First-principles data

GFN1-xTB (tight binding) gives monoclinic Ge₁₀SnSi₃C₂ (space group #8) (remark: doubtful: it includes the strain energy of another functional's geometry) an enthalpy of mixing ΔH_mix from the Cmm2 end members Ge₅Si₂C and Ge₅Sn₂C of -10.88 meV atom⁻¹.